Simulation summary

## La2CoGaO6 in C2/m
the Bethe-Salpeter equation for an X-ray absorption spectrum (on r2SCAN's bands) results
remark: at one of O's 2 sites
BSE absorption cross-section at the first O K-edge peak: 0.91 Mb

## ScHfRh2 in Fm-3m
the bands' velocities (r2SCAN, with PBEsol's spin-orbit correction) results
r²SCAN intraband plasma frequency with spin-orbit coupling correction, if any: 5.76 eV